When AlSb (F-43m) is measured, a = 6.1 Å (298 K) and the density is 4.2176 g/cm³ (289 K, specific gravity 16/4 C). AlSb (space group F-43m) was studied in DFT (PBE), where its lattice constant a equals 6.232 Å, its density equals 4.082 g/cm³, its mean distance to the nearest neighbour equals 2.699 Å and its shortest distance between two atoms equals 2.699 Å.